Crystal, Functional, Remark, Result
reaction of GeHF3 with HF to form GeF4 and H2 in the gas phase, ωB97X-D3(BJ), -, "reaction entropy ΔSr (298 K, 1 bar) -34.5 J/(mol K); zero-point vibrational energy contribution to the heat of reaction -12.4 kJ mol⁻¹"
gas-phase reaction La(OMe)3 + H2O → La(OH)(OMe)2 + MeOH, PBE0-D3(BJ), not checked against measurements, "ΔrS(298 K, 1 bar) 21 J/(mol K)"
reaction NiCl2(g) + Si2Cl6(g) → Ni(SiCl3)Cl(g) + SiCl4(g), ωB97X-D3(BJ), an atom bridges the metal and another atom in the product, "reaction entropy ΔSr (298 K, 1 bar) 1.9 J/(mol K); zero-point vibrational energy contribution to the heat of reaction 1.5 kJ mol⁻¹"
gas-phase reaction LaCp2(tBu) → LaCp2 + tBu, PBE0-D3(BJ), not checked against measurements, "ΔrS(298 K, 1 bar) 219 J/(mol K)"
bimolecular oxidative-addition reaction between RuCl2(CO)2(g) and HI(g) producing RuHCl2I(CO)2(g), ωB97X-D3(BJ), -, "reaction entropy ΔSr (298 K, 1 bar) -144.8 J/(mol K); zero-point vibrational energy contribution to the heat of reaction 8.8 kJ mol⁻¹"
vapor-phase conversion of SiH(CH3)2(N(CH3)2) to SiH2(CH3)(N(CH3)2) through ligand exchange with BH3 (coproduct BH2CH3), ωB97X-D3(BJ), -, "reaction entropy ΔSr (298 K, 1 bar) 18.9 J/(mol K); zero-point vibrational energy contribution to the heat of reaction 2.4 kJ mol⁻¹"
bimolecular oxidative-addition reaction between Pt(CH3)2(g) and SiHCl3(g) producing PtH(SiCl3)(CH3)2(g), ωB97X-D3(BJ), "a species has a lower, rearranged form; the bond is only partly broken in the product", "reaction entropy ΔSr (298 K, 1 bar) -159.5 J/(mol K); zero-point vibrational energy contribution to the heat of reaction 4.5 kJ mol⁻¹"
reaction of Ta(CH3)(OH)2Cl2 with H2O to form Ta(OH)3Cl2 and CH4 in the gas phase, ωB97X-D3(BJ), -, "reaction entropy ΔSr (298 K, 1 bar) -11.3 J/(mol K); zero-point vibrational energy contribution to the heat of reaction 2.6 kJ mol⁻¹"
reaction of SiF4 with HN(CH3)2 to form SiF3N(CH3)2 and HF in the gas phase, ωB97X-D3(BJ), -, "reaction entropy ΔSr (298 K, 1 bar) -6.4 J/(mol K); zero-point vibrational energy contribution to the heat of reaction -8.3 kJ mol⁻¹"
reaction of TaF5 with CH3CH2OH to form Ta(CH3CH2O)F4 and HF in the gas phase, ωB97X-D3(BJ), -, "reaction entropy ΔSr (298 K, 1 bar) -5.1 J/(mol K); zero-point vibrational energy contribution to the heat of reaction -6.4 kJ mol⁻¹"
vapor-phase conversion of SiHCl3 and BBr3 into SiBrCl3 and BHBr2 by exchange of ligands, ωB97X-D3(BJ), -, "reaction entropy ΔSr (298 K, 1 bar) 7.0 J/(mol K); zero-point vibrational energy contribution to the heat of reaction 1.1 kJ mol⁻¹"
protonolysis channel of the gas-phase Ga(CH3)3 + CH3C(O)OH reaction leading to Ga(CH3C(O)O)(CH3)2 + CH4, ωB97X-D3(BJ), -, "reaction entropy ΔSr (298 K, 1 bar) -43.5 J/(mol K); zero-point vibrational energy contribution to the heat of reaction 0.1 kJ mol⁻¹"
the gas-phase ligand exchange ReCl5 + SiH(CH3)3 → ReHCl4 + SiCl(CH3)3, ωB97X-D3(BJ), -, "reaction entropy ΔSr (298 K, 1 bar) 17.5 J/(mol K); zero-point vibrational energy contribution to the heat of reaction 0.0 kJ mol⁻¹"